formula & system & theory & remark & result \\
\hline
Ta((CH3)3CN)(N(CH3)2) adsorbed on Si-terminated TaSi2(10-12) & - & optB88-vdW//rev-vdW-DF2 & the same calculation in rev-vdW-DF2 missed its lab check & formation energy w.r.t. Ta(s) + CH$_4$(g) + NH$_3$(g) + H$_2$(g) 1.82 eV \\
hydroxylated α-Al2O3(0001), with 15.3 bridging OH per nm² & N atom (in C6H16HfN2; bonded to 2 C and Hf; accepting an H bond from O; one of 2 alike) of the adsorbed product of the step O-H* + O-Hf(NEtMe)3* → (O)2Hf(NEtMe)2* + HNEtMe (earlier: Hf(NEtMe)4 binds at O-H and loses NEtMe as HNEtMe), coverage 0.73 per nm² & PBEsol ΔSCF on r2SCAN+rVV10 geometries & not checked against measurements; the product may have lower forms & N 1s core-level shift relative to N bonded to 2 C and one Hf in gas-phase Hf(NEtMe)4 -1.25 eV \\